crystal & space group & theory & remark & result \\
\hline
Pm-3m LaB6(111) on P-3m1 BaMg2As2(0001) & - & r2SCAN+rVV10 & this method failed a lab check: work of separation & interfacial work of separation 0.797 J/m² \\
orthorhombic Zn$_2$SnO$_4$(001) [spinel (100)]/cubic BaSnO$_3$(110) junction, lattice match 2 & - & r2SCAN+rVV10 & - & interfacial work of separation 1.45 J/m²; shortest interatomic distance across the interface 2.06 Å; interface dipole (ID) 0.0536 eV \\
cubic PbTe(110) grown on trigonal BaZnO$_2$(10$\bar{1}$0) & - & r2SCAN+rVV10 with HSE06 band edges & - & VBM of the film relative to the substrate 2.06 eV; CBM of the film relative to the substrate -1.53 eV \\
bcc Li(110)/CsCl-type NdCd(110) junction, lattice match 2 & - & r2SCAN+rVV10 & - & interfacial work of separation 1.25 J/m²; shortest interatomic distance across the interface 2.83 Å; work function of the film minus that of the substrate -0.329 eV \\
tetragonal TiH$_2$(101)/cubic BAs(110) junction & - & r2SCAN+rVV10 & this method failed a lab check: work of separation & interfacial work of separation 1.34 J/m² \\
Fd-3m C(111) on P63mc ZnS(0001)A [4H polytype] & - & r2SCAN+rVV10 with HSE06 band edges & - & VBM of the film relative to the substrate -0.632 eV; CBM of the film relative to the substrate 1.23 eV \\
α-Cr$_2$O$_3$(0001) grown on rhombohedral Al$_2$O$_3$(0001) & - & r2SCAN+rVV10 with HSE06 band edges & - & VBM of the film relative to the substrate 1.35 eV; CBM of the film relative to the substrate -2.30 eV \\
Im-3m V(110) on Fm-3m Cs2GeF6(111) & - & r2SCAN+rVV10 & - & shortest interatomic distance across the interface 2.18 Å; interface dipole (ID) 3.62 eV \\
wurtz-stannite Cu$_2$ZnSiS$_4$(010) grown on rhombohedral CdCN$_2$(11$\bar{2}$0) & - & r2SCAN+rVV10 with HSE06 band edges & - & VBM of the film relative to the substrate 0.701 eV; CBM of the film relative to the substrate -0.196 eV \\
CsCl-type HoHg(100)/C49 ZrSi$_2$(010) junction & - & r2SCAN+rVV10 & - & interfacial work of separation 4.36 J/m²; shortest interatomic distance across the interface 2.92 Å; work function of the film minus that of the substrate -2.01 eV \\
orthorhombic ScSi(010)/β-Zr$_2$N$_2$S(0001) interface & - & r2SCAN+rVV10 with HSE06 band edges & this method failed a lab check: a barrier's change between two metals on one substrate & Schottky barrier height for electrons -0.141 eV; Schottky barrier height for holes 1.57 eV \\
P63/mmc MoTe2(0001) on Pnnm RuP2(001) & - & r2SCAN+rVV10 & - & interfacial work of separation 0.883 J/m²; shortest interatomic distance across the interface 2.66 Å; interface dipole (ID) -0.606 eV \\
monoclinic Ta$_2$Te$_3$(20$\bar{1}$)/tetragonal K$_2$PdCl$_4$(100) junction & - & r2SCAN+rVV10 & - & shortest interatomic distance across the interface 3.47 Å; interface dipole (ID) 0.769 eV \\
cubic Ca(111)/hexagonal ScAl$_3$C$_3$(0001) interface & - & r2SCAN+rVV10 with HSE06 band edges & this method failed a lab check: a barrier's change between two metals on one substrate & Schottky barrier height for electrons -0.162 eV; Schottky barrier height for holes 0.892 eV \\
GaN–amorphous La$_{0.7}$Si$_{0.3}$O$_{1.65}$ interface & - & r²SCAN & a learned potential made the glass & density of the dielectric 5.31 g/cm^3; optical dielectric constant of the insulator 3.63 \\
NiAs-type IrSb & - & r2SCAN+rVV10 & - & adhesion energy per unit area on MgO(001) at the r²SCAN+rVV10 level 0.37 J/m² \\
tetragonal BaHI(001) grown on TiO$_2$(100) [P4$_2$/mnm] & - & r2SCAN+rVV10 with HSE06 band edges & - & VBM of the film relative to the substrate 2.17 eV; CBM of the film relative to the substrate 2.28 eV \\
Gd3Os & Pnma & r²SCAN & - & formation enthalpy -0.17 eV per atom \\
film of V on InAlP$_2$(110) & - & r²SCAN & - & interface energy per unit area 0.00232 J/m² \\
cubic AlAs(110) grown on tetragonal BaTiO$_3$(110), lattice match 3 & - & r2SCAN+rVV10 with HSE06 band edges & - & VBM of the film relative to the substrate 2.99 eV; CBM of the film relative to the substrate 1.68 eV \\
Cmcm NiB(111) on P-1 Bi4O7(110) & - & r2SCAN+rVV10 & this method failed a lab check: work of separation & interfacial work of separation 2.36 J/m² \\
tetragonal BaTiO$_3$(110)/cubic BeS(110) junction & - & r2SCAN+rVV10 & - & interfacial work of separation 1.22 J/m²; shortest interatomic distance across the interface 1.57 Å; interface dipole (ID) -2.02 eV \\
bilayer CrCuP2S6 & - & r2SCAN+rVV10 & this method failed a lab check: normal stiffness & normal stiffness K$_n$ 54.3 GPa/nm \\
tetragonal Sn(110)/rhombohedral Ba$_2$PCl(0001) interface & - & r2SCAN+rVV10 with HSE06 band edges & this method failed a lab check: a barrier's change between two metals on one substrate & Schottky barrier height for electrons 1.44 eV; Schottky barrier height for holes 0.371 eV \\